DFT results

Compound  Case  Theory  Remark  Mean QTAIM charge of the cations in cation plane 1 from the surface at the positive end of the polarization [e]  Mean QTAIM charge of the cations in cation plane 2 from the surface at the positive end of the polarization [e]  Mean QTAIM charge of the cations in cation plane 3 from the surface at the positive end of the polarization [e]  Mean QTAIM charge of the cations in cation plane 4 from the surface at the positive end of the polarization [e]  Mean QTAIM charge of the cations in cation plane 5 from the surface at the positive end of the polarization [e]  Mean QTAIM charge of the cations in cation plane 6 from the surface at the positive end of the polarization [e]
substrate-free ZrO2 film with a thickness of 8 cation layers, cut parallel to the (011) plane of the polar Pca21 crystal  ε_biaxial = -3%, bare slab, polar axis ∥ [001], +/− faces defined by as-cut P  r²SCAN+rVV10  not checked against measurements; the film left that phase as it relaxed, and what it became depends on the search  2.62  2.65  2.66  2.67  2.67  2.66